DFT results

When Ti3Mo5 (space group P4/mmm) is calculated with PBEsol, the density of states within about 0.2 eV of the Fermi level is 1.022 states/eV per atom.